First-principles data

N vacancy near the interface of SiO2 on Si3N4 (model 2), 6.3 Å from interface 2 in a-Si3N4, coordinated by 3 Si by TASK (remark: one site in one model; the glass itself may hold the carrier; the same calculation in HSE06 missed its lab check) → transition level above valence band of amorphous Si3N4 (+1/0) 0.72 eV